Simulation summary

LaMg2PtIn (I4mm) / r2SCAN / absorption of a small sphere in water (400 to 700 nm) 23 μm²/μm³ / absorption of a small sphere in water (700 to 1350 nm) 4.9 μm²/μm³
CuPtSi (F-43m) / r2SCAN / absorption of a small sphere in water (400 to 700 nm) 37 μm²/μm³ / absorption of a small sphere in water (700 to 1350 nm) 1.0 μm²/μm³
Ag$_4$Y$_3$Zn$_2$ (C2/m) / r2SCAN / absorption of a small sphere in water (400 to 700 nm) 34 μm²/μm³ / absorption of a small sphere in water (700 to 1350 nm) 4.0 μm²/μm³
Ba$_2$O$_6$RhZr (Fm-3m) / r2SCAN / absorption of a small sphere in water (400 to 700 nm) 3.2 μm²/μm³ / absorption of a small sphere in water (700 to 1350 nm) 0.87 μm²/μm³